DFT results

| crystal | symmetry | lab value | functional | result |
|---|---|---|---|---|
| Li2SnF6 (lithium hexafluorostannate) | P-31m | - | r2SCAN+rVV10 | DOS effective mass of electrons mde 0.80 m_0; hole density-of-states effective mass 23.64 m_0; minimum directional electron effective mass 0.81 m_0; maximum directional electron effective mass 0.81 m_0; absolute CBM offset between spin channels 0.00 eV; smallest separation ΔE_min to the next band for near-edge hole states 0.00 eV |
| Ge5O(AsO4)6 | R-3c | - | r2SCAN+rVV10 | DOS effective mass of electrons mde 0.48 m_0; hole density-of-states effective mass 13.35 m_0; smallest splitting between the lowest and next conduction bands near the conduction band minimum 0.33 eV; minimum directional electron effective mass 0.47 m_0; maximum directional electron effective mass 0.51 m_0; absolute CBM offset between spin channels 0.00 eV |
| ordered LiGa0.8Al2.2O2N2 | Pmc21 | - | a calculation of effective masses (r2SCAN on HSE06's structure, without spin-orbit coupling) | DOS effective mass of electrons mde 0.36 m_0; hole density-of-states effective mass 0.80 m_0; average effective mass of holes 1.06 m_0; smallest splitting between the lowest and next conduction bands near the conduction band minimum 0.36 eV; minimum directional electron effective mass 0.27 m_0; vertical energy gap from the conduction band edge to the next band up 0.41 eV |
| LiMg10O9(OH)F2 | R-3m | - | r2SCAN+rVV10 | DOS effective mass of electrons mde 0.50 m_0; hole density-of-states effective mass 6.31 m_0; smallest splitting between the lowest and next conduction bands near the conduction band minimum 0.42 eV; minimum directional electron effective mass 0.47 m_0; absolute CBM offset between spin channels 0.00 eV; vertical energy gap from the conduction band edge to the next band up 0.42 eV |
| γ-trisilicon tetranitride | - | Si3N4 (amorphous): electron mass 0.5 m_e (film, approximate value) | a calculation of effective masses (r2SCAN on HSE06's structure, without spin-orbit coupling) | DOS effective mass of electrons mde 0.83 m_0; hole density-of-states effective mass 7.16 m_0; average effective mass of holes 0.89 m_0; smallest splitting between the lowest and next conduction bands near the conduction band minimum 0.00 eV; minimum directional electron effective mass 0.40 m_0; maximum directional electron effective mass 0.40 m_0 |
| LiZnBeAlS4 | Pc | - | r²SCAN | DOS effective mass of electrons mde 0.41 m_0; hole density-of-states effective mass 1.89 m_0; smallest splitting between the lowest and next conduction bands near the conduction band minimum 0.37 eV; minimum directional electron effective mass 0.25 m_0; maximum directional electron effective mass 0.59 m_0; smallest principal effective mass of holes 1.18 m_0 |
| BeAs2O6 | C2/c | - | r2SCAN+rVV10 | DOS effective mass of electrons mde 0.55 m_0; hole density-of-states effective mass 3.97 m_0; smallest splitting between the lowest and next conduction bands near the conduction band minimum 0.77 eV; minimum directional electron effective mass 0.52 m_0; maximum directional electron effective mass 0.63 m_0; absolute CBM offset between spin channels 0.00 eV |
| Ag16Hg7PdGe8S32 | P1 | - | r2SCAN, without spin-orbit coupling, at 300 K | DOS effective mass of electrons mde 4.30 m_0; hole density-of-states effective mass 3.53 m_0 |
| KPtAsS2 | P21 | - | r²SCAN | DOS effective mass of electrons mde 2.52 m_0; hole density-of-states effective mass 3.30 m_0; ⟨mh*⟩ (r²SCAN) 1.65 m_0; smallest splitting between the lowest and next conduction bands near the conduction band minimum 0.34 eV; minimum directional electron effective mass 0.59 m_0; maximum directional electron effective mass 2.30 m_0 |
| LiBaTeI | P-3m1 | - | r2SCAN+rVV10 | DOS effective mass of electrons mde 2.01 m_0; hole density-of-states effective mass 3.21 m_0; smallest splitting between the lowest and next conduction bands near the conduction band minimum 0.06 eV; minimum directional electron effective mass 0.46 m_0; maximum directional electron effective mass 4.59 m_0; absolute CBM offset between spin channels 0.00 eV |
| InBrCl2 | C2/c | - | r2SCAN+rVV10 | DOS effective mass of electrons mde 0.49 m_0; hole density-of-states effective mass 7.18 m_0; smallest splitting between the lowest and next conduction bands near the conduction band minimum 0.19 eV; minimum directional electron effective mass 0.48 m_0; maximum directional electron effective mass 0.55 m_0; absolute CBM offset between spin channels 0.00 eV |
| Li2BaGeS4 | I-42m | - | r²SCAN | DOS effective mass of electrons mde 0.46 m_0; hole density-of-states effective mass 1.04 m_0; smallest splitting between the lowest and next conduction bands near the conduction band minimum 2.07 eV; minimum directional electron effective mass 0.40 m_0; maximum directional electron effective mass 0.50 m_0; absolute CBM offset between spin channels 0.00 eV |